orthorhombic InCdSbTe (Pmn21, no. 31) was studied in r2SCAN+rVV10, where its calculated Eg (direct) equals 0.57 eV.
Within r2SCAN+rVV10, orthorhombic InSmBa2Se5 (Cmc21, no. 36) is found to have a G-modulus of 23 GPa and a modulus of elasticity of 57 GPa.
Within r2SCAN meta-GGA, rock-salt LaAs (Fm-3m, no. 225) is found to have a calculated Eg (direct) of 0.41 eV.
cubic FeMn (Pm-3m, no. 221) was studied in r2SCAN meta-GGA, where its G-modulus equals 76 GPa and its modulus of elasticity equals 187 GPa.
The (001) face of tetragonal FeLaSi (P4/nmm, no. 129) was studied in r2SCAN+rVV10, where its surface energy equals 0.62 J m-2.
huntite-type NdGa3B4O12 was studied in r2SCAN meta-GGA, where its ρ equals 4.99 g/cm^3 and its energy relative to the most stable decomposition products equals 8 meV atom⁻¹.
CaGa2P2 (P63/mmc) was studied in r2SCAN+rVV10, where its ρ equals 3.87 g/cm^3, its energy relative to the most stable decomposition products equals -35 meV atom⁻¹ and its cohesion energy equals 3.89 eV/atom. Experimentally, CaGa2P2 (P63/mmc) has a density of 3.853 g/cm³ (hexagonal, single crystal, 200 K, X-ray density).
Within HSE06 hybrid DFT, tetragonal ordered MgTe0.2Se0.8 (I-4m2, no. 119) is found to have a calculated band gap of 2.80 eV.
Within r2SCAN+rVV10, tetragonal Ti7HfBa8O24 (I4mm, no. 107) is found to have a formation energy from the elements of -3.51 eV/atom.
Within r2SCAN meta-GGA, hexagonal Ni6NbZr (P-6m2, no. 187) is found to have a volume of 12.4 Å³ per atom.
Within HSE06 hybrid DFT, rhombohedral Zr2MnMgO6 (R3, no. 146) is found to have a calculated band gap of 4.59 eV.
Within r2SCAN meta-GGA, orthorhombic Th5AsS4 (Immm, no. 71) is found to have a ρ of 9.36 g/cm^3, an energy relative to the most stable decomposition products of 9 meV atom⁻¹, a cohesion energy of 6.38 eV/atom and a N(EF) of 0.62 per eV per atom.
orthorhombic YSbTe (Pnma, no. 62) was studied in HSE06 hybrid DFT, where its calculated Eg (direct) equals 1.03 eV.
monoclinic In3O6B (Cm, no. 8) was studied in at 0 K, r2SCAN, where its maximum rij^S equals 1.01 pm/V, its maximum clamped electro-optic figure of merit n³r equals 7.6 pm/V and its highest ratio of constant-strain n³r to relative permittivity along the field equals 0.72 pm/V.
c-BAs (gap: G0W0, wavelength: 193, period: 100, width: 30, height: 150) was studied in Meep, on r2SCAN+U+rVV10 with the gap of G₀W₀@r2SCAN, where its wire-grid polarisation extinction ratio for 193 nm light equals 31.0 dB and its wire-grid polarizer transmittance at 193 nm equals 33 %.
Within r2SCAN meta-GGA, the (100) face of monoclinic Zr2MnSe4 (C2/m, no. 12) is found to have a surface energy of 0.52 J m-2.